First-principles data

amorphous InGaZnO4, O atom (bonded to 2 In, 1 Ga and 1 Zn at 1.87 to 2.37 Å), defect-free, quenched sample 4; HSE06 on r2SCAN geometries (remark: such values missed their lab check; a learned potential made the glass); electric quadrupole coupling constant C_Q of the O-17 nucleus: 2.54 MHz